Calculated properties

HSE12s predicts that RbBrF₂ (#166) has a calculated smallest valence-to-conduction band gap at the same k-point of 4.933 eV.

r2SCAN+rVV10 predicts that the point defect Nb(Ga) in Ga₂Te₅ (#87) (25% Nb substitution) has a calculated energy of the lowest unoccupied state relative to the highest occupied state of 0.070 eV.